According to r²SCAN+rVV10, Ag2PuBr8 (C2/m) has a hole mass 10° off the bc-plane normal of 0.92 mₑ, a hole eff. mass (10° from c) of 3.1 mₑ and an effective mass of holes in the b direction of 4.8 mₑ.

At the r²SCAN+rVV10 level, RbNaNp2Br8 (P-1) shows a valence-band hole effective mass at an angle of 10° to the reciprocal axis c* of 2.6 mₑ, a hole effective mass at 19° from the normal to the ac plane of 9.8 mₑ and a hole effective mass mh* at 16° from [100] of 36 mₑ.